## monoclinic SnCd8Hg4Mg3S16 (Pm)
r2SCAN meta-GGA results
electronic dielectric permittivity ε_el (r2SCAN meta-GGA): 5.94

## monoclinic Al2Zn3Sb2Te3 (C2)
r2SCAN meta-GGA results
electronic dielectric permittivity ε_el (r2SCAN meta-GGA): 8.96